Within transition-state theory on HSE06-D3(BJ)//r²SCAN+rVV10, the reaction Mo(CO)6 → Mo(CO)5* + CO at a full inhibitor layer of butyltrihydroxysilane (bound by Si(nBu)(OH)3 + H* → SiC4H11O2* + H2O; 2.8 per nm²), less one molecule per cell, on amorphous SiO₂ film surface with an areal OH density of 4.1/nm² (10 Pa gas pressure, 1.45 nm² cell) (remark: not checked against measurements; an unconfirmed saddle; one patch of a glass that a learned potential made; the separated products may be too high; the slab has a lower form; with estimated vibrations) is found to have a log10 of the net turnover frequency in s⁻¹ at 150 °C, neglecting competing reactions of -7.4, a log10 of the net turnover frequency in s⁻¹ at 250 °C, neglecting competing reactions of -6.2 and a log10 of the net turnover frequency in s⁻¹ at 350 °C, neglecting competing reactions of -5.3.